DFT results

Crystal & System & Functional & Remark & Segregation energy from the same sort of site in bulk NiSi (negative if bound) at the most stable site [eV] \\
\hline
Al-for-Ni substitution at the (111) twin boundary of MnP-structure NiSi & solute coverage 0.88 atoms/nm² & r2SCAN & not checked against measurements & -1.33 \\